First-principles data

Al2Se2S [Cm] | rVV10 (remark: without LO-TO splitting) | highest Γ-point phonon frequency: 431 1/cm